Calculated properties

According to vdW-DF2, ZrCl4 on clean Co(0001) (adsorbed without dissociation, 1.19/nm²) (remark: the same calculation in r2SCAN+rVV10 missed its lab check) has an E_ads (negative for stable adsorption) of -0.91 eV.

According to r²SCAN+rVV10, a freestanding (0001)-oriented film of wurtzite GaN (P63mc, 3 cation layers thick) (bare, faces named by its polarization as cut) (remark: this method missed its lab check; the film left that phase as it relaxed, and what it became depends on the search) has an expansion (+) or contraction (−) of the 1–2 cation layer spacing relative to bulk (numbering starts at the face the polarization points toward) of -5.4 % and an expansion (+) or contraction (−) of the 2–3 cation layer spacing relative to bulk (numbering starts at the face the polarization points toward) of -5.4 %.

At the HSE06 level, an O vacancy near the interface of SiO2 on the ±c polar faces of 4H-SiC (2.6 Å into a-SiO2 from interface 1, SiO2/4H-SiC(0001) (Si face), 2 Si neighbors) (remark: one site in one model) shows a net spin moment, q = +2 of 0.00 Bohr magnetons and a minimum Si–Si distance across the vacancy (q = +2) of 2.41 Å.

At the PBE0-D3(BJ)//ωB97X-D3(BJ) level, gaseous Zn(SiH3)2 (name: bis(silyl)zinc) (remark: not checked against measurements) shows a vertical ionisation energy (VIE) of 8.69 eV, an adiabatic ionisation energy of 8.17 eV, an electron affinity E(optimized neutral) − E(optimized anion) of 0.50 eV and a vertical electron detachment energy of the anion of 1.14 eV.

At the ωB97X-D3(BJ) level, gaseous AsFCl2⁻ (doublet, anion of: dichlorofluoroarsine) shows an As–F separation of 1.755 Å, a distance between the central As atom and a coordinating Cl atom of 2.442 Å, a Cl-As-Cl bond angle of 178 deg and an angle between the As–Cl and As–F bonds of 89 deg.

At the HSE06 level, Pt on Si's site next to interstitial C in diamond cubic Si (Fd-3m) (charge -1, spin 1/2, about Cs symmetry, nucleus: Si with 4 Si at 2.34 to 2.36 Å, 3.24 Å from the atom with the most spin, mean of 2 alike) shows a net spin within the atom's Voronoi cell of 0.032 electrons, an integrated s spin density inside the atomic PAW sphere of 0.004 electrons, a PAW-sphere p spin population of the atom of 0.011 electrons and a N_d↑ − N_d↓ in the atom's PAW sphere of 0.001 electrons.

At the r2SCAN level, Mg/Ta co-substituted wurtzite AlN with cation-site fractions of 16.7% Mg and 8.33% Ta ((0001)-oriented film at -1% biaxial strain, single Al36Mg8Ta4N48 special quasirandom structure) (remark: the same calculation in r2SCAN+rVV10 missed its lab check) shows an electromechanical coupling coefficient k_t² of 7.6 %.

At the optB88-vdW//rev-vdW-DF2 level, H transfer from adsorbed Mo(N(CH3)2)4 to the surface to form Mo(CH3NCH2)(N(CH3)2)3* + H* on Mo(110) already covered with 14.3 Si atoms/nm² (1.75 nm² surface supercell) (remark: the same calculation in rev-vdW-DF2 missed its lab check on clean surfaces' barriers; an adsorbed state may be short-lived; the surface itself rearranges) shows a reverse activation energy relative to the separately adsorbed products of 2.12 eV.

According to rev-vdW-DF2, Cl substituting for one Sc atom at a depth of 0.2 Å in Al/Sc-terminated Al3Sc(111) (Cl moves off-site on relaxation) has a Cl z-coordinate relative to the top atoms of the clean slab (positive towards vacuum) of 1.46 Å, an off-site displacement of Cl of 2.35 Å, a nearest Cl–Al separation of 2.38 Å, a partial charge on Cl from Bader analysis of -0.90 e and a largest shift in a host atom's position of 0.21 Å.

According to PBEsol + Boltzmann transport with a constant mean free path, Mo5Ge3C (P6_3/mcm, No. 193) (r²SCAN geometry) (remark: the same calculation in r2SCAN missed its lab check; so anisotropic that a polycrystal's value can lie far from the mean) has an ordinary R_H at 295 K (H ∥ a, low-field limit, negative if electron-like) of 1.48 ×10⁻¹⁰ m³/C, a 295 K low-field ordinary Hall coefficient (B along c, electrons negative, holes positive) of -7.23 ×10⁻¹⁰ m³/C and a low-field ordinary Hall constant at 295 K, averaged over field directions (positive if hole-like) of -1.42 ×10⁻¹⁰ m³/C.

According to LAK on r²SCAN geometries, a Ga atom (bonded to 4 O at 1.82 to 1.92 Å) in a-InGaZnO (In:Ga:Zn = 1:3:6) (sample 1, generated by quenching, no defect introduced) (remark: such values missed their lab check; a learned potential made the glass) has a gallium-71 quadrupolar coupling C_Q of 26.6 MHz.

At the HSE06 level, P on Si's site next to a vacancy of C in 3C-SiC (F-43m) (in its lowest form at each charge) (remark: not checked against measurements) shows a lowest principal elastic dipole moment at charge +1 and E_F = E_v (positive sign: defect expands the lattice) of -12.5 eV, a middle eigenvalue of the elastic dipole tensor, charge state +1, E_F at the valence band maximum (positive for lattice expansion) of -12.5 eV and an elastic dipole tensor, max. principal value (q = +1, E_F at VBM, > 0 for expansion) of 14.5 eV.

At the HSE06 level, 1T-SnS2 (monolayer, free-standing), defect: Y adatom (remark: the defect holds the carrier little better than the perfect sheet does; a charge is only barely stable; such values missed their lab check) shows an E(2+/+) - E_VBM of 0.22 eV, an E_CBM - E(2+/+) of 2.31 eV and an absolute (+2/+1) transition level (vacuum level = 0) of -7.22 eV.

According to a collision-limit estimate on CCSD(T)//PBE0-D3(BJ) with Lindemann falloff, the gas-phase reaction Ir(EtCp)(cod) → Ir(cod) + EtCp (cod: 1,5-cyclooctadiene) (remark: not checked against measurements) has a log10 of the upper-bound first-order rate constant (s⁻¹) at 300 °C under 100 Pa of N2 of -22.8.

According to harmonic transition-state theory on optB88-vdW//rev-vdW-DF2, the reaction PH3* → PH2* + H* on Al/Co-terminated CoAl(110) (remark: the same calculation in rev-vdW-DF2 missed its lab check on barriers; the saddle is mainly another motion than the bond's breaking) has a log10(k_f/s⁻¹) at 200 °C of 10.9, a log10(k_f/s⁻¹) at 300 °C of 11.1, a log10(k_f/s⁻¹) at 400 °C of 11.2, a log10 of the site-normalized backward rate constant in s⁻¹ at unit coverages, 300 °C of 2.7 and a log10 γ at 300 °C, γ = reaction probability per gas-surface collision of 0.0.

According to rev-vdW-DF2, *AlI2 + *CuCl → *AlClI2 + *Cu on Al-terminated θ-phase CuAl2(001) (remark: this method missed its lab check) has an E_a relative to separately adsorbed reactants of 0.26 eV.